Simulation summary

formula  space group  case  theory  remark  theoretical band gap [eV]  expt.
Ag4Al3  Immm  (001)-plane biaxial strain: -1%  PBEsol  -  0.0  -
Lu2AlGaN4  C2/m  -  mTASK  -  2.1  -
Cu5Ge  Cmmm  -  r2SCAN+D3(BJ)-ATM  -  0.0  -
TiNiGa  P-62m  (10-10)-plane biaxial strain: +0.5%  r2SCAN+SOC  -  0.0  -
K2SrSiO4  I-42m  -  DD-RSH-CAM  -  6.9  -
Bi4SOSe2Cl4  Cm  -  optB88-vdW  -  1.5  -
1T-PdSe2  P-3m1  -  sX-LDA  -  0.0  PdSe2 (Pbca): band gap 0.4 eV (thermal gap)
SrSc2S4  I422  -  RS-DDH  -  3.2  -
ScAlWO6  P-31c  -  HSE06  -  3.9  -
Hg3Zn4Se7  I-4m2  -  PBEsol  doubtful: the gap is so narrow that the bands may be crossed or inverted  0.0  -
Rb2CaCl2I2  I4/mmm  -  HSE06  -  5.2  -
GaBr  C2/m  -  M08-SO  -  2.7  -
LaPt2Sn  R-3m  -  BLYP+SOC  -  0.0  -
θ-Al2O3  -  at a pressure of 6 GPa  DD-r2SCANH  -  8.7  Al2O3 (θ, C2/m) at ambient pressure: band gap 7.4 eV
Sc2Hf2O7  C2/m  -  DD-r2SCANH  -  7.3  -
AgSnP  R3m  -  r2SCAN  -  1.1  -